Simulation summary

HSE06-D3(BJ)//r²SCAN+rVV10 predicts that the reaction O-SiMe2(NMe2)* + H2O → O-SiMe2(OH)* + HNMe2 (co-reactant's ligand exchange; following O-H* + SiMe2(NMe2)2 → O-SiMe2(NMe2)* + HNMe2; the grafted Si is bonded to one O of the surface) on α-cristobalite SiO2(101) with 4.9 single Si-OH groups per nm² (1.63 nm² supercell) (remark: not checked against measurements) has an adsorption energy before reaction (negative if bound) of -0.75 eV, a reaction energy (from the separated reactants to the separated products) of -0.14 eV, a reaction energy (from the separated reactants to the separated products, at the best site found) of -0.43 eV, a reaction energy (from the separated reactants to the adsorbed products, before desorption) of -0.39 eV and a desorption energy of the gaseous product of 0.25 eV.
r²SCAN+rVV10 predicts that the reaction GeH3(g) + H* → GeH4(g) (abstraction by a radical) at a surface Si atom on H-covered Si(110) (1.25 nm² cell) (remark: not checked against measurements) has an adsorption energy before reaction (negative if bound) of -0.18 eV, a reaction energy (from the separated reactants to the separated products) of -0.26 eV, a reaction energy (from the separated reactants to the adsorbed products, before desorption) of -0.42 eV and a desorption energy of the gaseous product of 0.15 eV.